HSE06 predicts that Al2Ga2Yb(100) (#139) (8.3 Å thick film) has a WF of 4.20 eV.
r2SCAN gives AgAuTa(110) (#129) (4.0 Å thick film) a WF of 4.35 eV.
r2SCAN predicts that a thin film exposing the (101) face of Sc2Y2La (≈12-Å-thick layer with the outermost Sc substituted by Lu, indices in the ordered crystal's lattice basis) has a WF of 3.00 eV.
r2SCAN predicts that Ga2Zn7Sc3(100) (#12) (4.2 Å thick film) (remark: doubtful) has a WF of 3.93 eV.